Crystal; Case; Theory; Remark; ¹⁷O quadrupole coupling constant (C_Q) [MHz]
InGaZnO₄ in the amorphous phase; "O atom (bonded to 3 In; 3.68 Å from the defect) at interstitial H (charge -1; as a hydroxyl; nearest metals Zn at 2.5 Å, Zn at 2.6 Å, In at 2.6 Å, In at 2.8 Å and Ga at 2.9 Å)"; LAK on r²SCAN geometries; "such values missed their lab check; a learned potential made the glass; metals trap two of the electrons, and in HSE06 such forms are almost never as stable as charge +1; includes a lasting rearrangement of the glass"; 4.90